CuGaSi2Sr(100) surface in I-4m2, 4.3 Å thick film; HSEsol; calculated band gap 0.00 eV
ordered Sc0.8Ga0.2N(001) surface in Immm, 7.8 Å thick film; DFT-HSE06; calculated band gap 1.33 eV
I4In2Sr(100) surface in C2/m, 12.2 Å thick film; r²SCAN-L; calculated band gap 2.71 eV
ordered Mg0.5Zn0.5S0.5Se0.5(11-20) surface in R3m, 4.0 Å thick film; vdW-DF-cx; calculated band gap 3.37 eV
PtS2 (platinum disulfide) in Fd-3m; DFT-HSE06; calculated band gap 2.13 eV; vs measured: PtS2 (P-3m1): band gap = 0.95 eV (layer-type structure)
Al3Ti2(110) surface in P4/m, 13.3 Å thick film; HSEsol; calculated band gap 0.00 eV
HgNa2Se2(110) surface in I4/mmm, 9.0 Å thick film; DFT (LDA); calculated band gap 1.24 eV
C3MoNTi3(11-20) surface in R3m, 4.5 Å thick film; DFT-PBEsol; calculated band gap 0.00 eV
PtSiSm in I41md; HSE12s; calculated band gap 0.00 eV
M-type gadolinium tantalate(110) surface, 9.6 Å thick film; DFT-PBEsol; calculated band gap 2.92 eV
GeNi6Zn in P4/mmm; DFT-PBEsol; calculated band gap 0.00 eV
ScSb (scandium antimonide) in P63/mmc, (11-20) face, 4.1 Å thick film; DFT-HSE06; calculated band gap 1.40 eV
ZnIn2Se4 (zinc indium selenide) in Cm; rev-vdW-DF2; calculated band gap 0.00 eV; vs measured: ZnIn2Se4 (phase not stated): band gap = 1.82 eV (one of three discrepant reported values)
ordered PtIn1.5Ga0.5 in Pn-3m; DFT-PBEsol; calculated band gap 0.00 eV
CoPTi(010) surface in Pnma, 5.3 Å thick film; HSEsol; calculated band gap 0.00 eV
pyrite-type N2Si(001) surface, 6.7 Å thick film; WC; calculated band gap 3.15 eV